Simulation summary

Q: What does r2SCAN+rVV10 give for the reaction SiH3CH3(g) + H* → SiH2CH3* + H2(g) (exchange with a surface group; the two bonds swap partners) at a surface Ge atom on (110) face of germanium capped with hydrogen atoms (surface supercell of 1.36 nm²)?
A: The Si-Ge bond length of the newly formed bond in the product is 2.39 Å.